Calculated properties

Formula, Case, Theory, Remark, ΔrG(25 °C) [kJ/mol]
solution-phase reaction H₂O₂ + Si(OH)₃(Ge(SiH₃)₃) → H₂O + Si(OH)₃(OGe(SiH₃)₃) (solvent: water), "pure water as a continuum only, non-dissociated solutes at 1 mol/L", DLPNO-CCSD(T)/CBS//B3LYP-D4 plus ωB97M-V/SMD solvation, checked against only a few measurements, -446.1
S(O)₂(OH)(OOH) + GeH(OH)₂(SiH₃) → H₂SO₄ + GeH(OH)₂(OSiH₃) (in water), "pure water as a continuum only, non-dissociated solutes at 1 mol/L", LC-ωPBE-D3(BJ)/SMD//B3LYP-D4, checked against only a few measurements, -474.7
the aqueous reaction SiF3(Si(GeH3)2(SiH3)) + H2O2 → SiF3(OSi(GeH3)2(SiH3)) + H2O, "undissociated molecules at 1 mol/L in pure water, no explicit solvent", LC-ωPBE-D3(BJ)/SMD//B3LYP-D4, checked against only a few measurements, -489.9
reaction SiF₃(Si(GeH₃)(SiH₃)₂) + H₂O₂ ⟶ SiF₃(OSi(GeH₃)(SiH₃)₂) + H₂O (aqueous), "pure water as a continuum only, non-dissociated solutes at 1 mol/L", ωB97M-V/C-PCM//B3LYP-D4, checked against only a few measurements, -501.1
aqueous reaction H3PO4 + C6H10O3Si2 (SMILES O[Si](O)(O[SiH3])c1ccccc1) → C6H9O6PSi (SMILES O=P(O)(O)O[Si](O)(O)c1ccccc1) + SiH3(OH), "pure water as a continuum only, non-dissociated solutes at 1 mol/L", r2SCAN-D4/SMD//B3LYP-D4, checked against only a few measurements, 8.9
the aqueous reaction Br2 + GeH2(SiH3)2 → SiH3Br + GeH2Br(SiH3), "undissociated molecules at 1 mol/L in pure water, no explicit solvent", ωB97M-V/C-PCM//B3LYP-D4, checked against only a few measurements, -250.8
NH₂OH + Ge(OH)₃(SiH₃) → Ge(OH)₃(ONH₂) + SiH₄ (in water), "pure water as a continuum only, non-dissociated solutes at 1 mol/L", LC-ωPBE-D3(BJ)/SMD//B3LYP-D4, checked against only a few measurements, -10.8
the aqueous reaction HF + In(NH2)2(NH3)(NHIn(NH2)2(NH3)) → InF(NH2)2(NH3) + In(NH2)3(NH3), "undissociated molecules at 1 mol/L in pure water, no explicit solvent", PBE0-D3(BJ)/SMD//B3LYP-D4, checked against only a few measurements; the continuum hydrates HF too weakly, -68.1
aqueous transformation of the reactants H₂O₂ and Al(OH)₂(NHAlCl₂(H₂O))(H₂O) into the products AlCl₂(OOH)(H₂O) and Al(OH)₂(NH₂)(H₂O), "pure water as a continuum only, non-dissociated solutes at 1 mol/L", r2SCAN-D4/SMD//B3LYP-D4, checked against only a few measurements, -7.9
the aqueous reaction H2O2 + Si(OH)3(OIn(OH)2(H2O)) → In(OH)2(OOH)(H2O) + Si(OH)4, "undissociated molecules at 1 mol/L in pure water, no explicit solvent", LC-ωPBE-D3(BJ)/SMD//B3LYP-D4, checked against only a few measurements, 29.1
NH₂OH + SiH₂(OH)(SbH₂) → SiH₂(OH)(ONH₂) + SbH₃ (in water), "pure water as a continuum only, non-dissociated solutes at 1 mol/L", ωB97M-V/C-PCM//B3LYP-D4, checked against only a few measurements, -76.1
HF + SiF₃(CH₂F) → CH₃F + SiF₄ (in water), "pure water as a continuum only, non-dissociated solutes at 1 mol/L", r2SCAN-D4/SMD//B3LYP-D4, checked against only a few measurements; the continuum hydrates HF too weakly, -140.4
H₂O + Al(OH)₂(NH₂)(H₂O) → NH₃ + Al(OH)₃(H₂O) (in water), "pure water as a continuum only, non-dissociated solutes at 1 mol/L", r2SCAN-D4/SMD//B3LYP-D4, checked against only a few measurements, 26.3
formation of HfF₂(OH)₂ and Hf(OH)₄ from H₂O and Hf(OH)₃(OHfF₂(OH)) in an aqueous medium, "pure water as a continuum only, non-dissociated solutes at 1 mol/L", ωB97M-V/C-PCM//B3LYP-D4, checked against only a few measurements, -0.6